La2Rh4ZnSb3 (space group P-4m2, tetragonal) by DFT (r2SCAN) → electronic DOS at the Fermi energy 0.50 per eV per atom